Computed values

amorphous Ga-Zn-O with Ga:Zn = 2:1, Ga atom (bonded to 4 O; 2.86 Å from the defect) at interstitial H (charge -1; as a hydroxyl; nearest metals Ga at 2.3 Å, Zn at 2.5 Å, Ga at 2.7 Å, Zn at 2.8 Å and Ga at 2.9 Å) by r2SCAN (remark: such values missed their lab check; a learned potential made the glass; metals trap two of the electrons) => nuclear quadrupole coupling constant C_Q of ⁷¹Ga 14.3 MHz, EFG asymmetry parameter η 0.58
amorphous indium gallium zinc oxide with an atomic ratio of In:Ga:Zn = 2:3:1, Ga atom (bonded to 4 O; to 5 O without the defect; 2.30 Å from the defect) at an O vacancy holding two H (charge +2; as one H on metal and a hydroxyl; the missing O was bonded to 1 In, 2 Ga and 1 Zn; nearest metals Ga at 1.8 Å, Ga at 2.3 Å, In at 2.4 Å, Zn at 2.8 Å and Ga at 3.4 Å) by LAK on r2SCAN geometries (remark: such values missed their lab check; a learned potential made the glass) => nuclear quadrupole coupling constant C_Q of ⁷¹Ga -15.9 MHz
amorphous form of Ga<sub>2</sub>O<sub>3</sub>, Ga atom (bonded to 4 O at 1.78 to 1.91 Å), quenched structure 5, no defects by HSE06 on r2SCAN geometries (remark: such values missed their lab check; a learned potential made the glass; the sign means little, as η is near 1) => nuclear quadrupole coupling constant C_Q of ⁷¹Ga 21.3 MHz
amorphous In-Ga-O with In:Ga = 1:5, Ga atom (bonded to 4 O; 2.72 Å from the defect) at interstitial H (charge -1; as H on metal; nearest metals Ga at 1.5 Å, Ga at 2.7 Å, Ga at 2.8 Å, Ga at 2.9 Å and Ga at 3.1 Å) by HSE06 on r2SCAN geometries (remark: such values missed their lab check; a learned potential made the glass; usually not the lowest form at this charge; the sign means little, as η is near 1) => nuclear quadrupole coupling constant C_Q of ⁷¹Ga -17.7 MHz
amorphous Ga-Zn-O with Ga:Zn = 1:1, Ga atom (bonded to 4 O; 3.15 Å from the defect) at interstitial H (charge +1; as a hydroxyl; nearest metals Zn at 2.4 Å, Ga at 2.4 Å, Zn at 2.4 Å, Ga at 2.6 Å and Zn at 3.0 Å) by LAK on r2SCAN geometries (remark: such values missed their lab check; a learned potential made the glass) => nuclear quadrupole coupling constant C_Q of ⁷¹Ga -10.1 MHz
amorphous Ga-Zn-O with Ga:Zn = 5:1, Ga atom (bonded to 4 O; 3.34 Å from the defect) at an O vacancy holding two H (charge 0; as two H on metals; the missing O was bonded to 2 Ga and 1 Zn; nearest metals Ga at 1.7 Å, Ga at 1.9 Å, Zn at 2.0 Å, Ga at 3.0 Å and Ga at 3.2 Å) by HSE06 on r2SCAN geometries (remark: such values missed their lab check; a learned potential made the glass) => nuclear quadrupole coupling constant C_Q of ⁷¹Ga 23.8 MHz
amorphous In-Ga-O with In:Ga = 1:2, Ga atom (bonded to 5 O; 3.06 Å from the defect) at interstitial H (charge -1; as a hydroxyl; nearest metals Ga at 2.4 Å, Ga at 2.4 Å, Ga at 2.5 Å, In at 2.6 Å and Ga at 3.1 Å) by r2SCAN (remark: such values missed their lab check; a learned potential made the glass; metals trap two of the electrons, and in HSE06 such forms are almost never as stable as charge +1; includes a lasting rearrangement of the glass) => nuclear quadrupole coupling constant C_Q of ⁷¹Ga 8.0 MHz, EFG asymmetry parameter η 0.83
amorphous In-Ga-Zn oxide (In:Ga:Zn = 1:4:1), Ga atom (bonded to 5 O at 1.87 to 2.08 Å), defect-free, quenched sample 4 by HSE06 on r2SCAN geometries (remark: such values missed their lab check; a learned potential made the glass) => nuclear quadrupole coupling constant C_Q of ⁷¹Ga -18.6 MHz
amorphous In-Ga oxide (In:Ga = 1:1), Ga atom (with a share of the trapped electrons; neighbours O at 1.89, 1.90 and 1.94 Å; nearest metal In at 2.66 Å; 1.97 Å from the defect) at an O vacancy holding one H (charge -1; as H on metal; the missing O was bonded to 1 In and 2 Ga; nearest metals Ga at 2.0 Å, Ga at 2.2 Å, In at 2.3 Å, In at 2.8 Å and In at 3.5 Å) by HSE06 on r2SCAN geometries (remark: such values missed their lab check; a learned potential made the glass; metals trap two of the electrons, and in HSE06 such forms are almost never as stable as charge +1; includes a lasting rearrangement of the glass) => nuclear quadrupole coupling constant C_Q of ⁷¹Ga -25.3 MHz, EFG asymmetry parameter η 0.34